First-principles data

Within DFT-r2SCAN, Fe on Al's site in GaAl7N8 (space group Cm) (an ordered alloy, on the 2a site with 4 N neighbours at a mean 1.90 Å) is found to have a shortest Fe–N separation, defect charge -1 of 2.03 Å and a magnitude of the Fe displacement from its lattice site for defect charge -1 of 0.02 Å.
Within DFT-r2SCAN, Fe on Al's site in InAl7N8 (space group Cm) (an ordered alloy, on the 2a site with 4 N neighbours at a mean 1.91 Å) is found to have a shortest Fe–N separation, defect charge +2 of 1.84 Å, a magnitude of the Fe displacement from its lattice site for defect charge +2 of 0.02 Å, a shortest Fe–N separation, defect charge +1 of 1.89 Å, a magnitude of the Fe displacement from its lattice site for defect charge +1 of 0.02 Å, a shortest Fe–N separation, defect charge 0 of 1.96 Å and a magnitude of the Fe displacement from its lattice site for defect charge 0 of 0.01 Å.
Within DFT-HSE06, iron replacing indium in InN (indium nitride) is found to have a shortest Fe–N separation, defect charge 0 of 2.00 Å and a magnitude of the Fe displacement from its lattice site for defect charge 0 of 0.01 Å.
Interstitial Fe in β-Si3N4 (space group P63/m) was studied in DFT-r2SCAN (remark: this charge state isn't settled), where its shortest Fe–N separation, defect charge +2 equals 2.38 Å, its shortest Fe–N separation, defect charge +1 equals 2.44 Å, its shortest Fe–N separation, defect charge 0 equals 2.44 Å and its shortest Fe–N separation, defect charge -3 equals 2.11 Å.
An iron interstitial defect in h-boron nitride (space group P6_3/mmc) was studied in r²SCAN+rVV10, where its shortest Fe–N separation, defect charge +1 equals 2.28 Å and its shortest Fe–B separation, defect charge 0 equals 2.25 Å.